When Zr2BSe (R-3m) (spin-orbit: if heavy) is calculated with DFT-r2SCAN, the Allen–Dynes logarithmic average frequency is 25.3 meV, the r2SCAN London penetration depth λ$_L$ in the clean limit, including any SOC correction is 52 nm, the r2SCAN superconducting coherence length in the clean limit, including any spin-orbit correction is 3773 nm and the λ$_{ep}$⟨(ħω)²⟩ in r²SCAN, including any correction for spin–orbit coupling is 461 meV².
We ran DFT-r2SCAN on TaBS (P-3m1) and found that its Allen–Dynes logarithmic average frequency is 25.2 meV and its twice the first moment of the Eliashberg function α²F(ω) in r2SCAN is 514 meV².
When Tc9Ni (Amm2) is calculated with DFT-PBEsol, the Allen–Dynes logarithmic average frequency is 19.4 meV, the London penetration depth λ$_L$ in the clean limit is 57 nm, the superconducting coherence length in the clean limit is 24 nm, the Fermi-surface variation of the superconducting energy gap Δ is 29 % and the λ⟨ω²⟩ is 372 meV².
When V$_3$CoBe$_3$B$_2$ (No. 189) is calculated with DFT-PBEsol, the Allen–Dynes logarithmic average frequency is 31.7 meV, the London penetration depth λ$_L$ in the clean limit is 82 nm, the superconducting coherence length in the clean limit is 57 nm, the Fermi-surface variation of the superconducting energy gap Δ is 76 % and the λ⟨ω²⟩ is 784 meV².
When Mo2B (I4/m) is calculated with DFT-PBEsol, the Allen–Dynes logarithmic average frequency is 24.8 meV, the London penetration depth λ$_L$ in the clean limit is 49 nm, the superconducting coherence length in the clean limit is 33 nm, the Fermi-surface variation of the superconducting energy gap Δ is 41 % and the λ⟨ω²⟩ is 675 meV².
We ran DFT-r2SCAN on ScAsS (P3m1) (spin-orbit: if heavy) and found that its Allen–Dynes logarithmic average frequency is 18.9 meV, its r2SCAN London penetration depth λ$_L$ in the clean limit, including any SOC correction is 104 nm, its r2SCAN superconducting coherence length in the clean limit, including any spin-orbit correction is 420 nm, its relative spread of the superconducting gap over the Fermi surface (r2SCAN, with any SOC correction) is 114 % and its λ$_{ep}$⟨(ħω)²⟩ in r²SCAN, including any correction for spin–orbit coupling is 236 meV².
When RuB2 (Pmmn) is calculated with DFT-PBEsol, the Allen–Dynes logarithmic average frequency is 30.4 meV, the London penetration depth λ$_L$ in the clean limit is 65 nm, the superconducting coherence length in the clean limit is 1013 nm and the λ⟨ω²⟩ is 768 meV².
When MAX-phase Ti$_2$GaN (spin-orbit: if heavy) is calculated with DFT-r2SCAN, the Allen–Dynes logarithmic average frequency is 28.2 meV and the λ$_{ep}$⟨(ħω)²⟩ in r²SCAN, including any correction for spin–orbit coupling is 414 meV².
We ran DFT-PBEsol on Pd$_6$PH$_3$ (No. 99) and found that its Allen–Dynes logarithmic average frequency is 27.1 meV, its London penetration depth λ$_L$ in the clean limit is 53 nm, its superconducting coherence length in the clean limit is 1400 nm and its λ⟨ω²⟩ is 830 meV².
When La$_3$Mg (No. 123) is calculated with DFT-PBEsol, the Allen–Dynes logarithmic average frequency is 7.1 meV, the London penetration depth λ$_L$ in the clean limit is 68 nm, the superconducting coherence length in the clean limit is 29 nm, the Fermi-surface variation of the superconducting energy gap Δ is 35 % and the λ⟨ω²⟩ is 90 meV².
When Ti5C4O (I4/m) (spin-orbit: if heavy) is calculated with DFT-r2SCAN, the Allen–Dynes logarithmic average frequency is 44.4 meV, the r2SCAN London penetration depth λ$_L$ in the clean limit, including any SOC correction is 49 nm, the r2SCAN superconducting coherence length in the clean limit, including any spin-orbit correction is 2719 nm and the λ$_{ep}$⟨(ħω)²⟩ in r²SCAN, including any correction for spin–orbit coupling is 991 meV².
When Be$_4$ZnSiC$_4$ (No. 115) is calculated with DFT-r2SCAN, the Allen–Dynes logarithmic average frequency is 35.4 meV, the defect-free London length λ$_L$ with the r2SCAN functional is 66 nm, the ξ$_{clean}$ (r²SCAN) is 26 nm, the relative spread of the superconducting gap Δ$_k$ across the Fermi surface in r2SCAN is 41 % and the twice the first moment of the Eliashberg function α²F(ω) in r2SCAN is 2020 meV².
When CoCu5AgBe3 (P4mm) (spin-orbit: if heavy) is calculated with DFT-r2SCAN, the Allen–Dynes logarithmic average frequency is 22.0 meV and the λ$_{ep}$⟨(ħω)²⟩ in r²SCAN, including any correction for spin–orbit coupling is 238 meV².
We ran DFT-PBEsol on InGaPb$_2$ (No. 13) and found that its Allen–Dynes logarithmic average frequency is 5.1 meV, its London penetration depth λ$_L$ in the clean limit is 50 nm, its superconducting coherence length in the clean limit is 93 nm, its Fermi-surface variation of the superconducting energy gap Δ is 21 % and its λ⟨ω²⟩ is 66 meV².
When B1 HoS is calculated with DFT-PBEsol, the Allen–Dynes logarithmic average frequency is 12.6 meV, the London penetration depth λ$_L$ in the clean limit is 35 nm, the superconducting coherence length in the clean limit is 372 nm, the Fermi-surface variation of the superconducting energy gap Δ is 58 % and the λ⟨ω²⟩ is 195 meV².
We ran DFT-PBEsol on MgAl$_4$Ti$_5$N$_{10}$ (No. 156) and found that its Allen–Dynes logarithmic average frequency is 31.2 meV, its London penetration depth λ$_L$ in the clean limit is 83 nm, its superconducting coherence length in the clean limit is 20 nm, its Fermi-surface variation of the superconducting energy gap Δ is 34 % and its λ⟨ω²⟩ is 1320 meV².